Simulation summary

Q: What does GGA-PBEsol give for cubic scandium nitride?
A: The enthalpy of formation is -2.08 eV atom⁻¹.
As measured, it has a formation enthalpy of -1.46 eV/atom.

Q: What does r²SCAN give for the scandium gallium nitride Sc<sub>2</sub>GaN<sub>3</sub> (space group P6<sub>3</sub>/mmc)?
A: The enthalpy of formation is -1.46 eV atom⁻¹.

Q: What does GGA-PBE give for SnGe4STe4 (space group R3m) (remark: doubtful: it includes the strain energy of another functional's geometry)?
A: The enthalpy of formation is -0.16 eV atom⁻¹.

Q: What does r²SCAN give for LuPdGa<sub>2</sub> intermetallic (space group Cmmm) (remark: doubtful: it includes the strain energy of another functional's geometry)?
A: The enthalpy of formation is -0.73 eV atom⁻¹.

Q: What does GGA-PBEsol give for AlGaN2 (space group P3m1) (remark: doubtful: it includes the strain energy of another functional's geometry)?
A: The enthalpy of formation is -0.98 eV atom⁻¹.

Q: What does MACE-MPA-0 (machine-learned potential) give for ordered HgS<sub>0.5</sub>Te<sub>0.5</sub> (space group Pmmn)?
A: The enthalpy of formation is 0.00 eV atom⁻¹.

Q: What does AM05 give for ZnSiN2 (space group P3m1)?
A: The enthalpy of formation is -0.73 eV atom⁻¹.

Task: estimate the PBE+U result for the lithium chromium aluminum oxide Li<sub>4</sub>Cr<sub>3</sub>AlO<sub>8</sub> (space group C2).
Answer: enthalpy of formation -2.57 eV atom⁻¹

Task: estimate the r²SCAN result for the scandium gallium aluminum nitride ScGa<sub>2</sub>AlN<sub>4</sub> (space group P3m1) (remark: doubtful: it includes the strain energy of another functional's geometry).
Answer: enthalpy of formation -1.12 eV atom⁻¹

Task: estimate the RPBE result for copper indium telluride (space group R3m) (remark: doubtful: it includes the strain energy of another functional's geometry).
Answer: enthalpy of formation -0.22 eV atom⁻¹
In experiments on CuInTe2 (I-42d), the formation enthalpy is -107.1 kJ/mol.

Q: What does r²SCAN+D3(BJ) give for Re<sub>4</sub>S<sub>4</sub>SeTe<sub>3</sub> (space group Pm)?
A: The enthalpy of formation is -0.24 eV atom⁻¹.

Task: estimate the PBE+D3(BJ) result for ordered CdS<sub>0.5</sub>Se<sub>0.5</sub> (space group Cc).
Answer: enthalpy of formation -0.61 eV atom⁻¹

Q: What does PET-OMat-S (machine-learned potential) give for Sc3InGaN5 (space group Cm)?
A: The enthalpy of formation is -1.09 eV atom⁻¹.

Q: What does GGA-PBE give for ordered Ge<sub>0.5</sub>Si<sub>0.5</sub>O<sub>2</sub> (space group R-3m)?
A: The enthalpy of formation is -2.11 eV atom⁻¹.

Task: estimate the PBEsol+D3(BJ) result for magnesium metagermanate (space group Cm) (remark: doubtful: it includes the strain energy of another functional's geometry).
Answer: enthalpy of formation -2.05 eV atom⁻¹
Experimentally, MgGeO3 (phase not stated) has a formation enthalpy of -1208.3 kJ/mol (298 K).

Q: What does RPBE give for cubic rubidium manganese fluoride (remark: doubtful: it includes the strain energy of another functional's geometry)?
A: The enthalpy of formation is -2.50 eV atom⁻¹.

Q: What does GGA-PBE give for antiperovskite ZnCNi<sub>3</sub>?
A: The enthalpy of formation is -0.08 eV atom⁻¹.

Q: What does LAK give for the titanium tantalum oxide TiTaO<sub>4</sub> (space group I4<sub>1</sub>md) (remark: doubtful: it includes the strain energy of another functional's geometry)?
A: The enthalpy of formation is -3.25 eV atom⁻¹.

Q: What does GGA-PBE give for ordered ZnSe<sub>0.8</sub>Te<sub>0.2</sub> (space group I-4m2) (remark: doubtful: it includes the strain energy of another functional's geometry)?
A: The enthalpy of formation is -0.63 eV atom⁻¹.

Q: What does GGA-PBEsol give for Co5Pd (space group P-3m1)?
A: The enthalpy of formation is 0.06 eV atom⁻¹.

Q: What does GGA-PBEsol give for the strontium magnesium tungsten sulfide Sr<sub>2</sub>MgWS<sub>6</sub> (space group I4/m)?
A: The enthalpy of formation is -1.23 eV atom⁻¹.

Q: What does GGA-PBEsol give for Ti<sub>4</sub>HfCN<sub>4</sub> (space group R3m)?
A: The enthalpy of formation is -1.75 eV atom⁻¹.

Task: estimate the PBE+U result for the rubidium iron nickel oxide Rb<sub>5</sub>Fe<sub>2</sub>NiO<sub>6</sub> (space group I-42d).
Answer: enthalpy of formation -1.41 eV atom⁻¹

Task: estimate the PBE+D3(BJ) result for the tungsten molybdenum rhenium selenide W<sub>2</sub>MoReSe<sub>8</sub> (space group P3m1).
Answer: enthalpy of formation -0.47 eV atom⁻¹

Task: estimate the PET-OMat-S (machine-learned potential) result for Mn<sub>2</sub>NiAgAl<sub>4</sub> intermetallic (space group Pmmm).
Answer: enthalpy of formation -0.29 eV atom⁻¹

Task: estimate the r²SCAN result for the tantalum tungsten carbide Ta<sub>3</sub>WC<sub>2</sub> (space group P-3m1) (P-3m1 site ordering, fraction of unlike pairs = 12%).
Answer: enthalpy of formation -0.54 eV atom⁻¹

Task: estimate the PET-OMat-S (machine-learned potential) result for the bismuth gallium nitride BiGa<sub>2</sub>N<sub>3</sub> (space group P3m1).
Answer: enthalpy of formation 0.07 eV atom⁻¹

Task: estimate the GGA-PBEsol result for A-site-ordered spinel CuInCr<sub>4</sub>S<sub>8</sub> (remark: doubtful: it includes the strain energy of another functional's geometry).
Answer: enthalpy of formation -0.66 eV atom⁻¹

Q: What does r²SCAN give for TlBiS2 (space group P63/mmc) (remark: doubtful: it includes the strain energy of another functional's geometry)?
A: The enthalpy of formation is -0.49 eV atom⁻¹.

Q: What does SevenNet-0+D3(BJ) (machine-learned potential) give for ordered Sn<sub>0.5</sub>Si<sub>0.5</sub>O<sub>2</sub> (space group F-43m)?
A: The enthalpy of formation is -2.02 eV atom⁻¹.

Q: What does RPBE give for WCu<sub>5</sub> intermetallic (space group R-3c) (remark: doubtful: it includes the strain energy of another functional's geometry)?
A: The enthalpy of formation is 0.38 eV atom⁻¹.

Task: estimate the GGA-PBEsol result for PbGeCO (space group R3m).
Answer: enthalpy of formation 0.30 eV atom⁻¹